Computed values

Q: What does r2SCAN give for oxygen-vacancy–hydrogen complex near the interface of an amorphous HfO2 film on amorphous InGaZnO4 (5.7 Å into the amorphous HfO2 from interface 1) (remark: one site in one model; a lower structure may be missing; the passivant doesn't stay bonded at the defect; includes a wider rearrangement of the stack; not checked against measurements)?
A: The binding energy (positive if bound) relative to interstitial H 5.6 Å into the amorphous HfO2 (Fermi level at the VBM of amorphous InGaZnO4) is 0.14 eV, the binding energy (positive if bound) relative to interstitial H 5.6 Å into the amorphous HfO2 (Fermi level at mid-gap of amorphous InGaZnO4) is 0.14 eV and the binding energy (positive if bound) relative to interstitial H 5.6 Å into the amorphous HfO2 (Fermi level at the CBM of amorphous InGaZnO4) is 0.14 eV.